compound	symmetry	method	net spin moment [μ_B/atom]
Mg3(PO4)2 (magnesium orthophosphate)	Cmce	DFT-r2SCAN	0.00